Simulation summary

1. CdMg3SSeTe2 (No. 8): DFT (PBEsol) Debye characteristic temperature from elastic data 204.0 K
2. MoRuV2 (No. 123): DFT (PBEsol) Debye characteristic temperature from elastic data 503.3 K
3. KAlSbH (R3m): vdW-DF3-opt1 Debye characteristic temperature from elastic data 262.6 K
4. GeRb2Se4Zn (No. 121): DFT (PBEsol) Debye characteristic temperature from elastic data 182.9 K
5. RbVOCl4 (C2): DFT (PBEsol) Debye characteristic temperature from elastic data 146.9 K
6. N2NbY (No. 166): hybrid DFT (HSE06) Debye characteristic temperature from elastic data 669.6 K
7. TiV2Cu (F-43m): DFT (PBEsol) Debye characteristic temperature from elastic data 400.2 K
8. Mg2CdZnTe4 (R3m): DFT (PBEsol) Debye characteristic temperature from elastic data 180.4 K
9. BiCl6MgTl (No. 149): rVV10+SOC (remark: doubtful: it relaxed to a cell whose proportions differ from the given one's by over 8%) Debye characteristic temperature from elastic data 139.1 K
10. ScZn2 (Fd-3m): PET-MAD-S 1.6 (machine-learned potential) Debye characteristic temperature from elastic data 373.1 K
11. C2HfSi (No. 186): DFT (PBEsol) Debye characteristic temperature from elastic data 394.7 K
12. ScAu2Sn (P4/mmm): hybrid DFT (HSE06) Debye characteristic temperature from elastic data 211.4 K
13. Cd2Mg4S3Se3 (P3m1): DFT (PBEsol) Debye characteristic temperature from elastic data 242.0 K
14. Pt2CuIn (I4/mmm): DFT (PBEsol) Debye characteristic temperature from elastic data 271.2 K
15. AgS2Sc (No. 156): DFT (PBEsol) Debye characteristic temperature from elastic data 265.9 K
16. NaLiBe2P2 (P-3m1): DFT (PBEsol) Debye characteristic temperature from elastic data 613.0 K
17. InO3P (No. 36): DFT (PBEsol) Debye characteristic temperature from elastic data 418.5 K
18. As4CsKMg4Rb2 (No. 107): hybrid DFT (HSE06) Debye characteristic temperature from elastic data 234.5 K
19. Tl2PdClBr3 (Amm2): DFT (PBEsol) Debye characteristic temperature from elastic data 123.1 K
20. LiPd2Sc (No. 123): PET-OMAD-S (machine-learned potential) Debye characteristic temperature from elastic data 327.9 K
21. AlCoSi (No. 11): DFT (PBEsol) Debye characteristic temperature from elastic data 586.1 K
22. K2TeBr4I2 (I4/m): hybrid DFT (HSE06) Debye characteristic temperature from elastic data 101.6 K
23. Al3AsPSb (No. 20): PET-OMat-S+D3(BJ) (machine-learned potential) Debye characteristic temperature from elastic data 371.1 K
24. CHf2O (No. 123): DFT (PBEsol) Debye characteristic temperature from elastic data 465.4 K
25. Br4In2Se (No. 139): rev-vdW-DF2 Debye characteristic temperature from elastic data 130.7 K
26. AsKTe2 (No. 160): DFT (PBEsol) Debye characteristic temperature from elastic data 201.4 K
27. BaMg2S3 (P-3m1): DFT (PBEsol) Debye characteristic temperature from elastic data 363.6 K
28. Sr2TiZrO6 (C2/m): DFT (PBEsol) Debye characteristic temperature from elastic data 499.5 K
29. MgPt2Ta (No. 123): DFT (PBEsol) Debye characteristic temperature from elastic data 326.4 K
30. CuHf2In (No. 123): HISS Debye characteristic temperature from elastic data 229.8 K
31. GaTi2Zn (No. 123): HSEsol Debye characteristic temperature from elastic data 397.8 K
32. Zn2HgSbI3 (Pm): DFT (PBEsol) Debye characteristic temperature from elastic data 111.5 K